We ran HSE06 on the (Ga_Si + Te_Si) complex in c-silicon (charge 0, spin 1/2, about C3v symmetry, nucleus: Si with 4 Si at 2.35 to 2.36 Å, 5.77 Å from the atom with the most spin, mean of 3 alike) (remark: the cell is far too small for this state; sensitive to the k-mesh; the isotropic part lacks core polarization) and found that its smallest-magnitude principal value of the ²⁹Si hyperfine tensor is -21.9 MHz, its intermediate-magnitude principal value of the ²⁹Si hyperfine tensor is -22.1 MHz and its ²⁹Si HF tensor principal value Aii (largest in magnitude) is -22.6 MHz.